Relaxed structures from a DFT study of the gas-phase ligand exchange Cu(dmap)2 + AlH(CH3)2 → CuH(dmap) + Al(dmap)(CH3)2; dmap: 1-dimethylamino-2-propoxide

They can include metastable forms and fragments. Learned potentials proposed many of the starting structures.

A free molecule (1 Al, 7 C, 18 H, 1 N and 1 O atoms, singlet), relaxed in ωB97X-D3(BJ):
28
pbc="F F F"
Al -0.985 -0.861 0.062
C -0.929 -2.661 -0.726
H -0.009 -3.222 -0.491
H -1.03 -2.632 -1.826
H -1.774 -3.27 -0.359
C -2.611 0.206 -0.246
H -2.94 0.192 -1.301
H -3.449 -0.208 0.344
H -2.515 1.263 0.058
C 0.685 1.227 2.887
H 1.497 1.972 2.936
H 0.703 0.628 3.809
H -0.281 1.756 2.842
C 0.836 0.311 1.677
H 1.816 -0.204 1.765
O -0.191 -0.636 1.619
C 0.837 1.133 0.373
H 0.02 1.87 0.415
H 1.787 1.673 0.212
N 0.546 0.235 -0.772
C 0.173 0.993 -1.974
H -0.69 1.632 -1.75
H 1.012 1.619 -2.325
H -0.11 0.292 -2.772
C 1.687 -0.653 -1.059
H 1.426 -1.319 -1.891
H 2.581 -0.063 -1.326
H 1.906 -1.271 -0.18

The products' complex (1 Al, 12 C, 1 Cu, 31 H, 2 N and 2 O atoms, doublet), relaxed in ωB97X-D3(BJ):
49
pbc="F F F"
Cu 0.942 0.381 1.511
C 1.146 3.456 -0.224
H 0.1 3.718 0.003
H 1.693 3.348 0.724
H 1.6 4.277 -0.802
C 1.197 2.148 -1.001
H 2.258 1.893 -1.184
O 0.592 1.104 -0.282
C 0.456 2.255 -2.336
H -0.496 2.781 -2.174
H 1.047 2.832 -3.075
N 0.137 0.911 -2.827
C -0.8 0.958 -3.948
H -1.692 1.527 -3.659
H -0.345 1.429 -4.841
H -1.111 -0.065 -4.205
C 1.354 0.19 -3.214
H 1.933 0.757 -3.969
H 1.986 0.015 -2.333
H 1.083 -0.786 -3.633
C -2.585 -1.882 1.654
H -2.842 -2.807 2.197
H -3.1 -1.032 2.13
H -2.958 -1.97 0.623
C -1.08 -1.645 1.64
H -0.601 -2.506 1.135
O -0.756 -0.455 0.976
C -0.52 -1.524 3.059
H -0.603 -2.476 3.617
H -1.104 -0.758 3.593
N 0.883 -1.061 3.029
C 1.306 -0.55 4.336
H 2.332 -0.169 4.259
H 0.652 0.28 4.636
H 1.262 -1.342 5.107
C 1.798 -2.116 2.573
H 1.509 -2.459 1.57
H 2.816 -1.709 2.522
H 1.785 -2.98 3.264
Al -0.743 -0.028 -0.885
C -0.409 -1.865 -1.583
H 0.612 -2.238 -1.375
H -1.102 -2.583 -1.108
H -0.569 -1.971 -2.67
C -2.533 0.784 -1.167
H -3.069 0.349 -2.029
H -3.167 0.608 -0.28
H -2.519 1.878 -1.32
H 2.226 1.098 1.964

An intermediate (1 Al, 12 C, 1 Cu, 31 H, 2 N and 2 O atoms, doublet), relaxed in ωB97X-D3(BJ):
49
pbc="F F F"
Cu -0.253 -0.263 -0.435
C -0.713 0.64 -4.39
H 0.033 0.887 -5.164
H -1.36 1.519 -4.23
H -1.342 -0.183 -4.758
C -0.05 0.231 -3.076
H 0.613 -0.638 -3.287
O -1.018 -0.102 -2.13
C 0.82 1.372 -2.527
H 0.165 2.246 -2.38
H 1.627 1.663 -3.228
N 1.377 0.999 -1.214
C 2.577 0.169 -1.354
H 2.907 -0.172 -0.364
H 2.353 -0.718 -1.959
H 3.4 0.735 -1.834
C 1.666 2.156 -0.371
H 0.76 2.769 -0.257
H 1.98 1.809 0.624
H 2.466 2.792 -0.799
C 0.12 0.343 3.735
H 0.781 1.204 3.543
H 0.734 -0.478 4.133
H -0.618 0.627 4.503
C -0.564 -0.094 2.447
H -1.198 -0.971 2.669
O 0.406 -0.446 1.475
C -1.436 1.017 1.865
H -0.82 1.926 1.773
H -2.283 1.247 2.54
N -1.907 0.669 0.517
C -2.952 -0.363 0.528
H -2.591 -1.265 1.039
H -3.867 -0.003 1.037
H -3.188 -0.629 -0.511
C -2.379 1.847 -0.216
H -3.284 2.276 0.254
H -1.591 2.612 -0.23
H -2.589 1.55 -1.252
Al 0.842 -2.169 1.034
C -0.398 -3.45 1.873
H -1.464 -3.266 1.653
H -0.288 -3.476 2.972
H -0.177 -4.472 1.515
C 2.776 -2.509 1.181
H 2.99 -3.243 1.977
H 3.202 -2.918 0.248
H 3.347 -1.596 1.425
H 0.389 -1.882 -0.595

An intermediate (1 Al, 12 C, 1 Cu, 31 H, 2 N and 2 O atoms, doublet), relaxed in ωB97X-D3(BJ):
49
pbc="F F F"
Cu -0.201 0.036 -0.471
C -0.676 0.591 -4.431
H -0.059 0.357 -5.316
H -0.568 1.661 -4.191
H -1.731 0.404 -4.684
C -0.279 -0.255 -3.223
H -0.393 -1.325 -3.518
O -1.086 0.036 -2.124
C 1.192 -0.019 -2.865
H 1.366 1.066 -2.798
H 1.882 -0.437 -3.625
N 1.488 -0.579 -1.532
C 1.48 -2.045 -1.525
H 1.644 -2.398 -0.496
H 0.509 -2.419 -1.876
H 2.277 -2.455 -2.174
C 2.759 -0.074 -1.009
H 2.729 1.022 -0.975
H 2.905 -0.446 0.014
H 3.605 -0.398 -1.644
C 0.203 -0.958 3.631
H 0.025 0.05 4.033
H 1.272 -1.192 3.743
H -0.377 -1.679 4.229
C -0.192 -1.025 2.162
H -0.01 -2.055 1.798
O 0.599 -0.156 1.375
C -1.665 -0.677 1.94
H -1.85 0.313 2.377
H -2.333 -1.403 2.439
N -1.954 -0.602 0.496
C -2.256 -1.925 -0.069
H -1.444 -2.628 0.166
H -3.2 -2.325 0.346
H -2.334 -1.825 -1.159
C -3.041 0.338 0.189
H -3.993 0.007 0.644
H -2.781 1.332 0.576
H -3.144 0.402 -0.902
Al 0.763 1.682 1.478
C -0.579 2.597 2.613
H -0.317 3.671 2.628
H -0.58 2.27 3.668
H -1.621 2.543 2.251
C 2.621 2.177 1.904
H 2.807 3.244 1.685
H 2.805 2.046 2.986
H 3.397 1.599 1.376
H 0.339 1.857 -0.141
